Simulation summary

We ran r2SCAN+D3(BJ)-ATM on a P(Se) center (site 1 of 2) in NbSe2Br2 (space group C2/m, No. 12) (1 in every 20 substituted) and found that its total spin moment per cell is 1 μB and its largest local magnetic moment (spin contribution) is 0.349 μB. When a (101)-oriented Hf4NiAl surface (space group P4/mcc, No. 124) (t_film = 4.1 Å) is calculated with PBEsol, the work function Φ is 3.85 eV.